Relaxed structures from a DFT study of the P vacancy at the In core of the 90° Shockley partial in InP (F-43m)

They can include metastable forms and reference structures, such as a clean host or a free molecule. Learned potentials proposed many of the starting structures, and made any amorphous part.

The defect in the dipole's cell (In288P287, charge +3), relaxed in r2SCAN:
575
Lattice="20.4103 -20.5032 0.021 22.9027 20.5032 -0.0398 0 0 16.707" pbc="T T T"
In 25.897 -13.211 0.007
P 11.416 -10.672 0.02
P 18.674 -10.672 0.007
P 25.876 -10.664 0.005
In 13.833 -9.792 0.014
In 21.091 -9.824 0.005
In 28.278 -9.826 0.002
P 21.135 -7.262 0.005
P 28.302 -7.273 0.006
In 16.328 -6.39 0.011
In 23.548 -6.404 0.003
In 30.698 -6.429 0.026
P 30.777 -3.865 0.011
P 37.687 -3.922 -0.001
P 16.456 -3.823 0.019
P 23.693 -3.842 -0.003
In 18.924 -2.986 0.009
In 26.103 -2.965 -0.009
P 3.522 -0.447 0.045
P 19.356 -0.449 0.003
In 21.778 0.448 -0.012
P 36.881 2.939 -0.006
P 22.083 2.993 -0.009
In 24.506 3.866 -0.012
P 24.604 6.42 -0.006
P 31.887 6.356 0.038
P 17.462 6.482 0
In 34.31 7.242 -0.007
In 19.858 7.308 -0.007
In 27.026 7.259 0
P 12.649 9.81 -0.014
P 27.049 9.82 -0.007
P 19.844 9.851 0.003
In 15.044 10.647 0.03
In 22.24 10.702 -0.011
In 29.466 10.665 0.005
P 29.426 13.231 -0.021
P 22.173 13.256 -0.017
In 17.388 14.036 -0.004
In 24.574 14.102 -0.027
In 19.631 17.5 -0.033
In 14.749 0.667 0.06
In 31.873 3.775 0.113
P 15.001 13.189 0.089
In 33.179 -3.084 0.29
In 12.098 0.876 0.701
P 33.931 -0.614 0.901
P 36.003 -0.626 1.741
P 12.686 -3.622 1.994
P 30.05 -0.502 2.007
In 25.396 0.443 1.993
In 40.845 0.453 2.039
P 11.467 2.983 2.007
In 6.773 3.876 2.042
In 13.798 3.985 1.991
In 9.07 7.273 2.043
In 23.213 17.514 2.046
P 22.845 20.061 2.045
P 17.627 -17.502 2.089
In 20.035 -16.644 2.094
P 19.914 -14.091 2.094
P 27.096 -14.085 2.082
In 15.028 -13.266 2.1
In 22.318 -13.239 2.093
P 15.034 -10.679 2.098
P 22.286 -10.684 2.091
P 29.453 -10.693 2.086
In 31.858 -9.893 2.091
In 10.212 -9.791 2.113
In 17.464 -9.829 2.097
In 24.686 -9.825 2.093
P 31.841 -7.36 2.096
P 17.516 -7.256 2.103
P 24.72 -7.272 2.089
P 10.215 -7.191 2.099
In 19.948 -6.41 2.097
In 27.12 -6.428 2.089
In 12.646 -6.298 2.055
P 27.224 -3.87 2.078
P 5.176 -3.845 2.093
P 20.099 -3.846 2.099
In 36.508 -3.138 2.103
In 7.584 -2.98 2.07
In 22.532 -2.972 2.082
In 29.62 -3.041 2.096
In 15.268 -2.947 2.104
P 15.827 -0.42 2.11
P 22.948 -0.431 2.064
In 4.737 0.431 2.113
In 18.284 0.458 2.101
P 4.407 2.976 2.074
P 18.518 3.008 2.086
P 25.716 2.989 2.064
In 35.546 3.717 2.08
In 28.173 3.819 2.073
In 20.929 3.868 2.084
P 35.51 6.317 2.069
P 21.011 6.421 2.086
P 28.245 6.386 2.082
P 13.848 6.501 2.075
In 30.679 7.225 2.131
In 16.258 7.294 2.084
In 23.415 7.282 2.084
P 16.245 9.829 2.115
P 23.431 9.839 2.082
P 30.701 9.81 2.095
In 18.639 10.678 2.093
In 25.84 10.685 2.079
P 18.58 13.226 2.094
P 25.788 13.247 2.068
In 20.965 14.093 2.075
In 28.197 14.096 2.062
P 20.83 16.647 2.057
In 34.22 -6.533 2.225
P 7.208 -0.435 2.167
P 33.037 2.882 2.251
P 34.16 -3.997 2.411
In 32.352 0.414 2.652
In 28.831 0.425 4.039
In 37.08 0.429 3.99
P 26.446 -0.446 4.131
P 39.562 -0.433 4.054
P 7.951 3.048 4.146
P 36.853 2.973 4.149
P 14.96 3.176 4.131
In 39.29 3.842 4.129
In 10.327 3.913 4.143
P 10.281 6.444 4.123
P 24.426 16.648 4.14
In 19.631 17.531 4.133
P 21.237 -17.516 4.18
In 23.63 -16.656 4.183
P 16.276 -14.099 4.181
P 23.511 -14.106 4.18
In 25.902 -13.254 4.177
In 18.696 -13.246 4.18
P 11.417 -10.686 4.196
P 18.676 -10.684 4.18
P 25.857 -10.706 4.178
In 28.252 -9.876 4.175
In 13.827 -9.778 4.176
In 21.091 -9.834 4.179
P 21.14 -7.274 4.178
P 28.248 -7.338 4.178
P 13.851 -7.172 4.162
In 30.657 -6.592 4.19
In 8.954 -6.383 4.196
In 16.314 -6.386 4.187
In 23.548 -6.409 4.175
P 30.636 -4.071 4.168
P 23.685 -3.852 4.169
P 37.697 -3.898 4.205
P 8.883 -3.76 4.196
P 16.443 -3.809 4.195
In 11.387 -3.349 4.156
In 3.92 -3 4.181
In 18.924 -2.967 4.182
In 26.094 -2.992 4.164
P 3.549 -0.455 4.173
P 19.337 -0.425 4.229
In 1.133 0.437 4.151
In 21.794 0.444 4.173
In 8.322 0.524 4.232
In 15.151 0.71 4.22
P 29.361 2.943 4.184
P 22.092 2.99 4.168
In 17.405 3.939 4.169
In 24.517 3.853 4.156
P 31.881 6.346 4.244
P 24.614 6.413 4.166
P 17.43 6.467 4.185
In 34.31 7.224 4.164
In 12.663 7.302 4.17
In 19.839 7.29 4.175
In 27.033 7.262 4.167
P 12.641 9.832 4.177
P 19.834 9.834 4.179
P 27.059 9.829 4.165
In 15.05 10.627 4.214
In 22.231 10.691 4.172
In 29.478 10.68 4.177
P 22.168 13.244 4.164
P 29.442 13.261 4.159
In 17.389 14.052 4.189
In 24.567 14.093 4.157
In 31.855 3.766 4.334
P 15.021 13.161 4.267
In 32.922 -3.124 4.49
P 32.25 -0.636 5.129
In 10.742 0.518 5.838
P 30.171 -0.636 5.95
P 36.119 -0.499 6.135
In 40.813 0.438 6.142
In 29.58 -3.129 6.241
In 25.361 0.457 6.244
P 4.408 2.98 6.248
P 11.475 2.966 6.205
In 28.137 3.848 6.246
In 9.079 7.266 6.223
P 25.787 13.238 6.246
In 20.965 14.1 6.25
P 20.826 16.657 6.225
In 23.211 17.524 6.226
P 22.848 20.073 6.186
P 17.605 -17.512 6.26
In 20.021 -16.657 6.265
P 19.904 -14.101 6.27
P 27.102 -14.09 6.264
In 15.071 -13.224 6.269
In 22.31 -13.25 6.269
P 15.05 -10.651 6.258
P 22.278 -10.693 6.27
P 29.456 -10.695 6.261
In 31.853 -9.871 6.292
In 10.211 -9.803 6.288
In 17.479 -9.818 6.267
In 24.677 -9.834 6.262
P 17.527 -7.253 6.262
P 24.706 -7.282 6.266
P 31.84 -7.336 6.302
P 10.213 -7.205 6.285
In 27.109 -6.457 6.269
In 19.957 -6.41 6.263
In 12.652 -6.34 6.279
P 5.171 -3.855 6.271
P 20.105 -3.85 6.26
P 27.188 -3.905 6.264
P 12.699 -3.691 6.294
In 7.566 -2.959 6.319
In 22.536 -2.98 6.261
In 36.5 -3.046 6.276
In 15.248 -2.921 6.271
P 7.1 -0.43 6.281
P 22.946 -0.44 6.255
In 4.678 0.432 6.262
In 18.151 0.461 6.323
P 18.495 3.002 6.262
P 25.695 2.999 6.255
In 35.64 3.841 6.278
In 6.78 3.868 6.259
In 13.842 3.906 6.299
In 20.917 3.856 6.255
P 13.834 6.442 6.254
P 21.007 6.412 6.262
P 28.233 6.407 6.264
P 35.558 6.403 6.255
In 30.665 7.249 6.31
In 16.238 7.273 6.287
In 23.415 7.271 6.255
P 16.239 9.813 6.303
P 23.43 9.83 6.258
P 30.694 9.824 6.273
In 18.636 10.662 6.27
In 25.84 10.676 6.256
P 18.587 13.209 6.268
In 28.196 14.087 6.255
In 34.231 -6.523 6.37
P 15.604 -0.36 6.419
P 33.222 2.939 6.431
P 34.184 -3.982 6.487
In 33.841 0.463 6.822
P 10.566 -0.477 8.185
In 29.133 0.431 8.19
In 37.357 0.405 8.166
In 25.902 -13.211 8.338
P 25.878 -10.664 8.347
In 28.281 -9.83 8.348
P 13.886 -7.227 8.339
In 16.329 -6.392 8.348
P 16.457 -3.826 8.334
In 11.234 -2.958 8.335
In 18.922 -2.99 8.347
In 26.103 -2.966 8.345
P 19.362 -0.454 8.345
P 26.644 -0.439 8.256
P 39.744 -0.449 8.275
In 1.123 0.432 8.331
In 21.779 0.448 8.325
P 36.881 2.938 8.345
P 7.956 2.995 8.339
P 22.082 2.993 8.346
P 29.397 2.972 8.311
In 10.319 3.897 8.308
In 24.504 3.866 8.342
In 39.292 3.856 8.322
P 10.271 6.434 8.305
P 24.603 6.419 8.35
In 34.308 7.238 8.349
In 12.66 7.279 8.346
P 12.648 9.809 8.346
P 27.047 9.82 8.349
In 22.239 10.701 8.346
P 29.424 13.23 8.344
P 22.175 13.256 8.34
In 24.576 14.104 8.336
P 24.44 16.661 8.316
In 19.631 17.499 8.321
P 21.23 -17.518 8.35
In 23.623 -16.655 8.355
P 16.28 -14.086 8.362
P 23.519 -14.1 8.353
In 18.7 -13.236 8.361
P 11.416 -10.678 8.382
P 18.674 -10.674 8.36
In 13.838 -9.811 8.354
In 21.09 -9.825 8.357
P 21.135 -7.263 8.358
P 28.302 -7.277 8.357
In 8.93 -6.409 8.381
In 23.547 -6.405 8.355
In 30.698 -6.43 8.378
P 30.776 -3.866 8.365
P 37.687 -3.922 8.353
P 8.828 -3.848 8.387
P 23.693 -3.843 8.351
In 3.939 -2.985 8.37
P 3.566 -0.438 8.375
In 8.175 0.439 8.429
P 15.037 3.128 8.368
In 17.414 3.935 8.366
P 31.886 6.353 8.395
P 17.453 6.467 8.366
In 19.849 7.301 8.353
In 27.024 7.258 8.355
P 19.842 9.845 8.36
In 15.043 10.645 8.393
In 29.464 10.664 8.364
P 15.001 13.188 8.445
In 17.387 14.036 8.352
In 31.872 3.773 8.467
In 33.179 -3.084 8.643
In 14.544 0.638 8.591
P 33.929 -0.614 9.255
In 12.081 0.619 9.884
P 36.003 -0.624 10.094
P 12.753 -3.74 10.306
In 25.4 0.443 10.339
P 17.629 -17.499 10.439
In 20.038 -16.642 10.441
P 19.916 -14.088 10.445
P 27.087 -14.053 10.421
In 22.321 -13.238 10.441
P 15.034 -10.682 10.449
P 22.286 -10.683 10.443
P 29.453 -10.689 10.434
In 31.856 -9.886 10.447
In 17.461 -9.823 10.448
In 24.687 -9.827 10.44
P 31.84 -7.353 10.45
P 17.51 -7.251 10.449
P 24.718 -7.272 10.442
In 19.942 -6.408 10.446
In 27.119 -6.429 10.44
In 12.66 -6.323 10.401
P 27.222 -3.87 10.432
P 20.089 -3.844 10.445
In 22.523 -2.972 10.432
In 29.617 -3.041 10.449
In 15.276 -2.924 10.419
P 30.046 -0.501 10.361
P 22.955 -0.433 10.401
In 40.85 0.455 10.381
P 4.396 2.983 10.423
P 18.528 2.992 10.443
P 25.719 2.989 10.415
P 11.445 3.051 10.404
In 35.547 3.716 10.433
In 28.174 3.82 10.426
In 6.749 3.914 10.394
In 20.924 3.867 10.441
In 13.802 3.974 10.422
P 35.511 6.315 10.424
P 21.013 6.419 10.441
P 28.247 6.388 10.436
P 13.851 6.496 10.445
In 9.071 7.276 10.391
In 23.416 7.285 10.44
P 23.435 9.842 10.437
In 18.639 10.676 10.45
In 25.844 10.693 10.437
P 18.58 13.224 10.449
P 25.801 13.255 10.426
In 20.965 14.093 10.431
In 28.212 14.113 10.436
P 20.829 16.648 10.411
In 23.211 17.516 10.403
P 22.851 20.064 10.375
In 15.03 -13.267 10.452
In 10.209 -9.783 10.474
P 10.223 -7.192 10.462
P 5.205 -3.828 10.463
In 36.508 -3.136 10.456
In 7.62 -2.937 10.507
P 15.926 -0.441 10.458
In 4.745 0.438 10.473
In 18.298 0.442 10.463
In 30.679 7.228 10.487
In 16.257 7.287 10.455
P 16.247 9.825 10.473
P 30.703 9.812 10.451
In 34.22 -6.529 10.579
P 7.191 -0.398 10.589
P 33.037 2.881 10.605
P 34.16 -3.994 10.765
In 32.349 0.414 11.006
P 12.37 -0.45 12.221
In 37.085 0.431 12.342
P 39.568 -0.429 12.401
In 28.827 0.425 12.393
P 21.226 -17.514 12.531
In 23.619 -16.651 12.533
P 16.277 -14.094 12.537
P 23.508 -14.102 12.532
In 18.698 -13.24 12.533
In 25.898 -13.243 12.527
P 11.421 -10.689 12.55
P 18.673 -10.677 12.535
P 25.854 -10.697 12.53
In 28.251 -9.874 12.525
In 13.83 -9.78 12.532
In 21.09 -9.83 12.532
P 21.132 -7.269 12.533
P 28.246 -7.335 12.53
P 13.858 -7.19 12.516
In 30.655 -6.588 12.543
In 16.309 -6.374 12.537
In 23.543 -6.409 12.529
In 9.016 -6.254 12.548
P 30.635 -4.067 12.522
P 23.676 -3.851 12.523
P 16.431 -3.807 12.54
In 3.916 -2.996 12.535
In 18.905 -2.969 12.532
In 26.087 -2.992 12.517
In 11.627 -2.901 12.455
P 3.513 -0.453 12.51
P 26.44 -0.445 12.485
In 1.112 0.439 12.495
In 14.753 0.423 12.535
In 21.828 0.443 12.522
P 29.361 2.943 12.537
P 14.947 2.985 12.477
P 22.109 2.991 12.517
P 36.855 2.975 12.502
P 7.88 3.125 12.501
In 39.292 3.847 12.483
In 17.338 3.855 12.518
In 24.527 3.861 12.508
In 10.273 3.951 12.503
P 17.42 6.404 12.536
P 24.625 6.421 12.518
P 10.268 6.483 12.487
In 34.311 7.224 12.518
In 12.658 7.313 12.527
In 19.818 7.264 12.528
In 27.043 7.278 12.52
P 12.642 9.843 12.532
P 19.829 9.815 12.532
P 27.079 9.847 12.518
In 22.224 10.682 12.525
In 29.499 10.721 12.529
P 22.166 13.237 12.517
P 29.501 13.306 12.512
In 17.389 14.055 12.542
In 24.565 14.091 12.511
P 24.422 16.646 12.493
In 19.629 17.534 12.485
P 37.697 -3.896 12.557
P 9.058 -3.639 12.552
P 19.4 -0.441 12.566
P 31.882 6.345 12.597
In 15.051 10.632 12.567
P 15.022 13.166 12.62
In 8.291 0.608 12.688
In 31.855 3.766 12.687
In 32.92 -3.121 12.844
P 32.248 -0.633 13.484
In 10.791 0.58 13.882
P 30.169 -0.634 14.305
P 36.123 -0.496 14.488
In 40.809 0.44 14.497
P 22.84 20.075 14.54
P 17.602 -17.51 14.615
In 20.018 -16.654 14.62
P 19.904 -14.097 14.624
P 27.083 -14.058 14.632
In 15.071 -13.216 14.628
In 22.312 -13.248 14.624
P 22.278 -10.691 14.624
P 29.451 -10.677 14.62
P 15.048 -10.641 14.624
In 31.851 -9.863 14.643
In 10.213 -9.786 14.632
In 17.477 -9.809 14.624
In 24.678 -9.835 14.621
P 24.705 -7.282 14.621
P 10.226 -7.193 14.628
P 17.518 -7.243 14.622
In 27.108 -6.457 14.623
In 19.95 -6.404 14.622
In 12.659 -6.315 14.619
P 5.187 -3.853 14.61
P 27.186 -3.904 14.616
P 20.093 -3.845 14.619
P 12.742 -3.724 14.637
In 29.578 -3.128 14.595
In 22.526 -2.977 14.616
In 36.501 -3.043 14.629
In 7.586 -2.928 14.596
In 15.252 -2.934 14.649
P 6.956 -0.438 14.62
P 22.949 -0.439 14.624
In 4.588 0.432 14.624
In 18.204 0.45 14.631
In 25.363 0.458 14.605
P 4.377 2.986 14.608
P 11.45 2.997 14.567
P 18.518 2.993 14.602
P 25.698 3 14.609
In 35.643 3.843 14.632
In 6.738 3.905 14.608
In 13.827 3.886 14.555
In 20.927 3.857 14.598
In 28.138 3.851 14.599
P 13.842 6.43 14.593
P 21.013 6.412 14.612
P 28.236 6.411 14.616
P 35.561 6.404 14.608
In 9.064 7.287 14.577
In 16.24 7.267 14.619
In 23.418 7.273 14.604
P 23.434 9.831 14.609
P 30.699 9.831 14.623
In 18.635 10.66 14.618
In 25.844 10.679 14.605
P 18.586 13.207 14.619
P 25.794 13.239 14.595
In 20.963 14.099 14.6
In 28.203 14.094 14.589
P 20.821 16.656 14.577
In 23.204 17.524 14.575
P 31.84 -7.328 14.655
In 34.231 -6.519 14.723
P 15.761 -0.407 14.706
In 30.667 7.256 14.66
P 16.241 9.809 14.652
P 34.185 -3.978 14.84
P 33.224 2.94 14.785
In 33.843 0.464 15.175
P 10.446 -0.517 16.228
In 29.133 0.433 16.546
In 37.358 0.406 16.523
In 11.238 -2.938 16.593
P 26.644 -0.438 16.617
P 39.746 -0.448 16.633
In 10.29 3.931 16.639
P 21.222 -17.517 16.711
In 23.614 -16.653 16.716
P 16.281 -14.085 16.718
P 23.514 -14.098 16.715
In 18.701 -13.236 16.715
P 13.877 -7.199 16.705
In 8.932 -6.405 16.709
P 8.833 -3.844 16.693
In 3.933 -2.988 16.696
In 1.091 0.432 16.701
In 8.119 0.442 16.677
P 7.941 2.998 16.67
P 29.397 2.973 16.666
P 15.065 3.176 16.663
In 39.292 3.857 16.679
In 17.448 3.956 16.689
P 10.267 6.457 16.661
In 12.665 7.28 16.673
P 24.434 16.658 16.662
